Computed values

1. O6PbSn2Sr (I-42m): WC hole mass (harmonic mean over directions) 1.357 m_e
2. Ga2AlB2As5 (Cm), +1% biaxial strain in the (010) plane, other dimensions held: AK13 hole mass (harmonic mean over directions) 0.240 m_e
3. ordered Ge0.125Si0.875 (Cm), -1.6% biaxial strain in the (010) plane: LDA (remark: doubtful: the gap is so narrow that the bands may be inverted) hole mass (harmonic mean over directions) 0.221 m_e
4. Hg3S4Sn (P-43m): GGA-PBEsol (remark: doubtful: the gap is so narrow that the bands may be inverted) hole mass (harmonic mean over directions) 0.893 m_e
5. coesite (SiO2) (C2/c), -1.6% biaxial strain in the (010) plane: GGA-PBEsol (remark: doubtful) hole mass (harmonic mean over directions) 3.516 m_e
6. Cu2InLiSe4Ti (P-42m): r²SCAN (remark: doubtful) hole mass (harmonic mean over directions) 0.844 m_e
7. Ge5H10N2Te2 (C2/c), at 6 GPa: r²SCAN+rVV10 (remark: doubtful) hole mass (harmonic mean over directions) 0.973 m_e
8. icosahedral boron arsenide (AsB6), +0.75% shear strain between [0001] and [11-20]: GGA-PBEsol (remark: doubtful) hole mass (harmonic mean over directions) 0.749 m_e